- TiN(100) (clean surface), reaction NiCp2 → Ni(C5H5)* + C5H5* (NiCp2 = bis(cyclopentadienyl)nickel), cell footprint 1.16 nm²: optB88-vdW//r2SCAN+rVV10 (remark: r2SCAN+rVV10 missed its lab check on barriers; from a constrained structure, not a true saddle; the adsorbed molecule has a nearly broken bond) transition-state energy relative to the adsorbed state 0.41 eV
- Ge(100)-(2×1) with two H per dimer, one on each dimer atom, reaction Ge-H* + Si2H6 → Ge-SiH3* + SiH4, cell footprint 1.28 nm²: optB88-vdW//r2SCAN+rVV10 (remark: r2SCAN+rVV10 missed its lab check on barriers; other bonds change too) transition-state energy relative to the adsorbed state 1.82 eV, energy of the transition state with respect to the separated reactants 1.36 eV
- clean NiSi(010) facet (space group No. 62 in the Pnma setting, shortest lattice vector b), reaction Mo(CO)6 → Mo(CO)5* + CO*, cell footprint 1.13 nm²: r2SCAN+rVV10 (remark: this method missed its lab check on barriers; a lower path may exist; the slab has a lower form) transition-state energy relative to the adsorbed state 1.18 eV, energy of the transition state with respect to the separated reactants -0.30 eV
- bare TiSi2(001) in the C54 phase, reaction [C2H3O2]* + Hf(NMe2)4 → NMe2* + [C2H3O2]Hf(NMe2)3* (Hf(NMe2)4 = tetrakis(dimethylamido)hafnium) at a full inhibitor layer of acetic acid (bound by AcOH → C2H3O2* + H*; 3.2 per nm²), less one molecule per cell,, cell footprint 1.57 nm²: optB88-vdW//r2SCAN+rVV10 (remark: not checked against measurements; an unconfirmed saddle; the slab has a lower form) transition-state energy relative to the adsorbed state 1.86 eV
- hydroxylated monoclinic ZrO2(-111), with 4.5 bridging OH per nm², carrying the product of Ru(chd)(CO)3 → Ru(chd)(CO)2* + CO, reaction Ru(chd)(CO)2* + H2 → Ru(chd)(CO)2(H2) (which leaves the surface), cell footprint 1.33 nm²: HSE06-D3(BJ)//r2SCAN+rVV10 (remark: not checked against measurements) transition-state energy relative to the adsorbed state 0.82 eV, energy of the transition state with respect to the separated reactants 0.67 eV, ΔE_rxn (separated reactants → adsorbed products) 0.13 eV, ΔEr for non-interacting reactants going to non-interacting products 0.94 eV, byproduct desorption energy, E_des 0.81 eV
- amorphous Si3N4 with 4.3 NH2 and 4.3 NH per nm², reaction N-H* + NiCp2 → N-Ni(C5H5)* + CpH (NiCp2 = bis(cyclopentadienyl)nickel), 1.16 nm² cell: optB88-vdW//r2SCAN+rVV10 (remark: r2SCAN+rVV10 missed its lab check on barriers; a lower path may exist; a spin crossing wasn't calculated; its edge-sharing tetrahedra may be unusually reactive; one patch of a glass that a learned potential made; the slab has a lower form) transition-state energy relative to the adsorbed state 1.15 eV, energy of the transition state with respect to the separated reactants 0.33 eV
- Cu2O(100) with 5.6 bridging OH per nm² (a model of copper's native oxide), carrying the product of O-H* + Mo(NtBu)2(NMe2)2 → O-Mo(NtBu)2(NMe2)* + HNMe2, reaction Mo(NtBu)2(NMe2)* + H2 → MoH(NtBu)2* + HNMe2, 1.43 nm² cell: HSE06-D3(BJ)//r2SCAN+rVV10 (remark: not checked against measurements; a higher saddle may lie on the way; an approximate top, which may be no true saddle) transition-state energy relative to the adsorbed state 0.98 eV, energy of the transition state with respect to the separated reactants 0.86 eV
- clean c-TaN(100), distorted, reaction BuSH → SBu* + H* (by S-H scission, on the surface's metal atoms; BuSH = butanethiol), cell footprint 1.54 nm²: RPBE//r2SCAN+rVV10 (remark: r2SCAN+rVV10 missed its lab check on barriers; a structure isn't fully relaxed; its electronic state is in doubt; the ideal slab's distortion is peculiar to this cell) transition-state energy relative to the adsorbed state 0.11 eV, energy of the transition state with respect to the separated reactants 0.11 eV
- α-cristobalite SiO2(101) with 4.9 Cl per nm², reaction Mo(PhEt)2 → Mo(PhEt)* + PhEt (Mo(PhEt)2 = bis(ethylbenzene)molybdenum), 1.63 nm² cell: rev-vdW-DF2//r2SCAN+rVV10 (remark: r2SCAN+rVV10 missed its lab check on barriers; a higher saddle may lie on the way; a lower path may exist) transition-state energy relative to the adsorbed state 2.57 eV, energy of the transition state with respect to the separated reactants 1.99 eV
- hydroxylated m-HfO2(-111) (2.3 terminal OH/nm², 2.3 bridging OH/nm²), reaction HfCp(NMe2)3 → Hf(C5H5)(NMe2)2* + NMe2* (HfCp(NMe2)3 = (cyclopentadienyl)tris(dimethylamido)hafnium), cell footprint 1.31 nm²: ωB97M-V//r2SCAN+rVV10 (remark: r2SCAN+rVV10 missed its lab check on barriers) transition-state energy relative to the adsorbed state 0.53 eV, energy of the transition state with respect to the separated reactants -1.12 eV
- Si(100)-(2×1) with two H per dimer, one on each dimer atom, reaction Si-H* + Hf(MeCp)2Me(OMe) → Si-OMe* + HfH(MeCp)2Me (Hf(MeCp)2Me(OMe) = methoxo(methyl)bis(methylcyclopentadienyl)hafnium), cell footprint 1.18 nm²: ωB97M-V//r2SCAN+rVV10 (remark: r2SCAN+rVV10 missed its lab check on barriers; a higher saddle may lie on the way; an unconfirmed saddle) transition-state energy relative to the adsorbed state 1.41 eV, energy of the transition state with respect to the separated reactants 0.56 eV
- amorphous WO3 with 4.1 OH per nm² (a model of tungsten's native oxide), carrying the product of MoO2(acac)2 → MoO2(acac)* + acac*, reaction MoO2(acac)* + H2 → MoHO2* + Hacac, 1.46 nm² cell: optB88-vdW//r2SCAN+rVV10 (remark: not checked against measurements; one patch of a glass that a learned potential made; the precursor's own reaction is doubtful) transition-state energy relative to the adsorbed state 1.18 eV, energy of the transition state with respect to the separated reactants 1.07 eV, ΔE_rxn (separated reactants → adsorbed products) 0.95 eV
- native oxide of Co metal (wurtzite CoO(0001) model, 5.7 bridging OH groups per nm²), reaction Mo(cht)(CO)3 → C10H7MoO3* + H* (by C-H scission, and then H2O leaves to the gas, taking the surface's OH with it; Mo(cht)(CO)3 = tricarbonyl(cycloheptatriene)molybdenum), cell footprint 1.40 nm²: rev-vdW-DF2//r2SCAN+rVV10 (remark: r2SCAN+rVV10 missed its lab check on barriers; a lower path may exist; includes a rearrangement of the surface; the adsorbed molecule has a nearly broken bond; this method nearly closes the oxide's gap) transition-state energy relative to the adsorbed state 1.40 eV
- W(110), with half a layer of O in threefold hollows (2×1), reaction RuCp2 → C10H9Ru* + H* (by C-H scission, with the H going to the surface's O; RuCp2 = bis(cyclopentadienyl)ruthenium), 1.13 nm² cell: optB88-vdW//r2SCAN+rVV10 (remark: r2SCAN+rVV10 missed its lab check on barriers) transition-state energy relative to the adsorbed state 0.65 eV, energy of the transition state with respect to the separated reactants -0.11 eV
- Cu(111) (clean surface), reaction Mn(iPr-amd)2 → Mn(iPr-amd)* + iPr-amd* (Mn(iPr-amd)2 = bis(N,N'-diisopropylacetamidinato)manganese), cell footprint 1.48 nm²: r2SCAN+rVV10 (remark: this method missed its lab check on barriers; crowded by its periodic images; from a constrained structure, not a true saddle; the adsorbed molecule has a nearly broken bond) transition-state energy relative to the adsorbed state 0.15 eV
- TiC(100) (clean surface), reaction RuO4 → RuO2* + O* + O*, cell footprint 1.21 nm²: r2SCAN+rVV10 (remark: this method missed its lab check on barriers; a structure isn't fully relaxed; the path was followed in a higher electronic state) transition-state energy relative to the adsorbed state 1.07 eV, energy of the transition state with respect to the separated reactants -3.34 eV, largest step barrier relative to a minimum on the path 1.47 eV